Formula  System  Method  Remark  Result
gas-phase abstraction from ScBr₃ by SiH₃ to form ScBr₂ and SiH₃Br  -  CCSD(T)//ωB97X-D3(BJ)  the same calculation in ωB97M-V missed its lab check on transition metals' reaction enthalpies  enthalpy of reaction at 298 K 60.6 kJ/mol
underdense amorphous InGaZnO₄ of density 4.75 g/cm³  In atom (bonded to 5 O; to 6 O without the defect; 2.54 Å from the defect) at an O vacancy holding one H (charge +1; as H on metal; the missing O was bonded to 2 In, 1 Ga and 1 Zn; nearest metals Ga at 2.0 Å, In at 2.0 Å, In at 2.5 Å, Zn at 2.8 Å and Zn at 3.5 Å)  HSE06 on r2SCAN geometries  such values missed their lab check, which had only other elements; a learned potential made the glass  ¹¹⁵In nuclear quadrupole coupling constant (C_Q) 301 MHz